Simulation summary

CrSi2B2 (space group Pnnm) by DFT (PBE) -> theoretical density 4.07 g/cm³, formation energy ΔE$_{cp}$ relative to the most competing phases 299 meV/atom, E$_{coh}$ 5.11 eV per atom, N(E$_{F}$) 0.35 per eV per atom
RbVN$_{2}$ (space group No. 122) by hybrid DFT (HSE06) -> calculated smallest valence-to-conduction band separation at the same k-point 1.47 eV
Mn$_{3}$InC (space group No. 166) by DFT (PBE) -> theoretical density 7.95 g/cm³, formation energy ΔE$_{cp}$ relative to the most competing phases 97 meV/atom, E$_{coh}$ 4.34 eV per atom, N(E$_{F}$) 0.80 per eV per atom
Na$_{3}$Ca$_{2}$Ti$_{3}$O$_{8}$ (space group No. 166) by DFT (r2SCAN) -> formation energy per atom -2.79 eV per atom
xenotime-type europium orthoarsenate by DFT (r2SCAN) -> calculated VBM–CBM gap 0.45 eV
Heusler Ru2MnSi (space group Fm-3m) by DFT (PBE) -> net spin moment 0.00 μ_B/atom
Ba2HfSiO6 (space group Fm-3m) by hybrid DFT (HSE06) -> net spin moment 0.00 μ_B/atom
ZnBeS$_{2}$ (space group No. 216) by hybrid DFT (HSE06) -> calculated VBM–CBM gap 3.71 eV
LiY$_{2}$CuTe$_{4}$ (space group No. 160) by DFT (r2SCAN) -> theoretical density 5.50 g/cm³, formation energy ΔE$_{cp}$ relative to the most competing phases 21 meV/atom, E$_{coh}$ 4.14 eV per atom
LiV$_{2}$F$_{6}$ (space group No. 163) by r²SCAN+U -> calculated smallest valence-to-conduction band separation at the same k-point 0.34 eV
NdIr4B4 (space group P42/n) by DFT (PBE) -> formation energy per atom -0.56 eV per atom
scandium carbodiimide (space group No. 12) by r²SCAN+D4 -> formation energy per atom -0.89 eV per atom
LaOI (space group P4/nmm) by r²SCAN+D3 -> net spin moment 0.00 μ_B/atom
bismuth orthoborate (space group No. 5) by hybrid DFT (HSE06) -> calculated VBM–CBM gap 4.53 eV
Na$_{6}$Mn$_{5}$Se$_{8}$ (space group No. 5) by DFT (r2SCAN) (remark: the magnetic order is undecided) -> largest atomic magnetic moment 4.22 Bohr magnetons, net magnetization 0.12 T, magnetic energy difference ΔE = E$_{other}$ − E$_{FM}$ (lowest-energy other order) -245 meV per magnetic atom
RbCoO$_{2}$ (space group No. 122), transition: Néel by r²SCAN linear response, Monte Carlo -> linear-response Néel temperature T$_{N}$ 814 K